r²SCAN+rVV10 shifted to the HSE06 gap predicts that Cl₄F₂NpRb₂ (space group C2/m, monoclinic) has a n (λ = 589 nm, E at 48° to c) of 1.61, a real part of the refractive index at 589 nm with the electric field 38° off the a axis of 1.68 and a refractive index along the b axis at 589 nm of 1.70.
r²SCAN+U predicts that Br₈HgTl₂U (space group P2/m, monoclinic) has an energy above the hull (EAH) of 40 meV atom⁻¹ and a calculated density of 5.26 g cm⁻³.
r²SCAN predicts that SnY₄Zn₃ (space group R3̄m, rhombohedral) has a density of electronic states at ε_F of 0.63 per eV per atom.
r²SCAN gives TaNb3In2C2 (space group P3m1) a Ta 5d orbital occupancy per atom of 3.9, a band center ε_5d − E_F of occupied Ta states of -3.45 eV, a Nb 4d orbital occupancy per atom of 4.1, a band center ε_4d − E_F of occupied Nb states of -3.16 eV, an In 5s orbital occupancy per atom of 1.1 and a band center ε_5s − E_F of occupied In states of -6.14 eV.
r²SCAN predicts that HfZrTiNi3PdAs4 (space group Pm) has an avg. Bader charge (Hf) of 1.66 e, an avg. Bader charge (Zr) of 1.66 e, an avg. Bader charge (Ti) of 1.44 e, an avg. Bader charge (Ni) of -0.19 e, an avg. Bader charge (Pd) of -0.62 e and an avg. Bader charge (As) of -0.89 e.
r²SCAN predicts that AuMoV₁₄ (space group P4/mmm, tetragonal) has a V 3d partial density of states at the Fermi level per eV per V atom of 0.90, a Mo 4d partial density of states at the Fermi level per eV per Mo atom of 0.37 and an Au 5d partial density of states at the Fermi level per eV per Au atom of 0.082.
r²SCAN gives AlAu₄Cu₂Sn (space group R3̄m, rhombohedral) a CIELAB lightness of 85, a redness (a*) of 1, a CIELAB b* (+ yellow, − blue) of 2 and a CIELAB chroma C* of 3.
r²SCAN+rVV10 predicts that Ce₂K₂NpS₆ (space group C2/m, monoclinic) has a m(Ce) of 0.95 Bohr magnetons and a m(Np) of 3.00 Bohr magnetons.
r²SCAN predicts that Na₄Cr₂O₈·3H₂O (space group Fdd2, orthorhombic) has a 44 component of the elastic stiffness tensor in Voigt notation of 26.5 GPa, a 55 component of the elastic stiffness tensor in Voigt notation of 17.2 GPa and a 66 component of the elastic stiffness tensor in Voigt notation of 18.7 GPa.
r²SCAN+rVV10 predicts that Ag₈CaTe₆ (space group R3̄, rhombohedral) has a shortest Ag–Te bond length of 2.78 Å and a shortest Ca–Te bond length of 3.12 Å.
r²SCAN gives Ba2Pd3ZnGa4 (space group P-4m2) a Ba 5d partial density of states at the Fermi level per eV per Ba atom of 0.57, a Pd 4d partial density of states at the Fermi level per eV per Pd atom of 0.21, a Zn 3d partial density of states at the Fermi level per eV per Zn atom of 0.014, a Ga 4s partial density of states at the Fermi level per eV per Ga atom of 0.054 and a Ga 4p partial density of states at the Fermi level per eV per Ga atom of 0.71.
r²SCAN+U predicts that GaNiO₄Zn (space group C2/c, monoclinic) has a conduction-band density-of-states effective mass of 1.6 m_0, an effective density of states at the conduction band edge at 300 K of 5.1e+19 per cm³, an energy separation to the next conduction band of the same spin of 1.55 eV, an effective hole mass of 1.8 m_0, a density-of-states mass m_d* for holes of 2.0 m_0 and a N_v at 300 K of 6.9e+19 per cm³.
r²SCAN predicts that Mg2PtIn (space group P63/mmc) has a mean Mg Bader volume of 6.9 Å³, a mean Pt Bader volume of 39.9 Å³ and a mean In Bader volume of 24.7 Å³.
r²SCAN gives YSc2Ru (space group Immm) a density of electronic states at ε_F of 0.90 per eV per atom.
r²SCAN+rVV10 gives BiEu₂Na₃Sb₂Sr (space group Amm2, orthorhombic) a Eu quadrupolar coupling constant C_Q (absolute value) of 234 MHz, a maximum europium nuclear quadrupole resonance (NQR) frequency of 70.2 MHz, a V_zz at the Bi nucleus of -22.0 ×10²¹ V/m², an asymmetry parameter of the electric field gradient at Bi of 0.14, a Bi quadrupolar coupling constant C_Q (absolute value) of 225 MHz and a maximum bismuth nuclear quadrupole resonance (NQR) frequency of 37.4 MHz.
r²SCAN+rVV10 predicts that AcK₂LaS₄ (space group P2/m, monoclinic) has a mean K Bader volume of 21.6 Å³, a mean La Bader volume of 21.7 Å³, a mean Ac Bader volume of 24.9 Å³ and a mean S Bader volume of 36.9 Å³.
r²SCAN predicts that CaLaCuSi3 (space group Fmmm) has a La quadrupolar coupling constant C_Q (absolute value) of 9.28 MHz, a maximum lanthanum nuclear quadrupole resonance (NQR) frequency of 1.87 MHz, a V_zz at the Cu nucleus of 2.53 ×10²¹ V/m², an asymmetry parameter of the electric field gradient at Cu of 0.35, a Cu quadrupolar coupling constant C_Q (absolute value) of 13.5 MHz and a maximum copper nuclear quadrupole resonance (NQR) frequency of 6.87 MHz.
r²SCAN predicts that Sc6VBi2 (space group P-62m) has an imaginary part of the interband dielectric function at 3 eV of 12 and an imaginary part of the interband dielectric function at 5 eV of 8.9.
r²SCAN gives AgBa₆Pd (space group P3̄1c, trigonal) a calculated density of 4.02 g cm⁻³.
r²SCAN+U predicts that Li2Cu2IrO6 (space group C2/m) has a total magnetic moment per atom of 0.0 μ_B/atom.
r²SCAN predicts that LaMg₂Rh (space group Cmcm, orthorhombic) has a rigidity modulus of 21.0 GPa, an E of 55.5 GPa, a lateral contraction ratio ν of 0.32, a calculated density of 5.21 g cm⁻³, an inverse volume compressibility of 52.2 GPa and a universal anisotropy index (5G_V/G_R + K_V/K_R − 6) of 2.5.
r²SCAN gives LaMg₃Pd₂ (space group P6/mmm, hexagonal) a V_zz at the La nucleus of 12.4 ×10²¹ V/m², an asymmetry parameter of the electric field gradient at La of 0.00, a La quadrupolar coupling constant C_Q (absolute value) of 61.9 MHz, a maximum lanthanum nuclear quadrupole resonance (NQR) frequency of 13.3 MHz, a V_zz at the Mg nucleus of 1.72 ×10²¹ V/m² and an asymmetry parameter of the electric field gradient at Mg of 0.30.
r²SCAN gives Nb3Mo4 (space group I4/mmm) a density of electronic states at ε_F of 0.54 per eV per atom.
r²SCAN gives Na₄O₃Zn (space group Cc, monoclinic) a conduction-band density-of-states effective mass of 0.39 m_0, an effective density of states at the conduction band edge at 300 K of 6e+18 per cm³, an energy offset of the second conduction band from the first of 2.19 eV, an effective hole mass of 8.7 m_0, a density-of-states mass m_d* for holes of 13 m_0 and a N_v at 300 K of 1.2e+21 per cm³.